Simulation summary

In$_5$N$_2$P$_3$ (R3m, no. 160), (11$\bar{2}$0) slab, film thickness 7.8 Å | r²SCAN | ionization energy 5.38 eV
pyrite-type OsS$_2$, (001) slab, film thickness 8.4 Å | r²SCAN | ionization energy 4.98 eV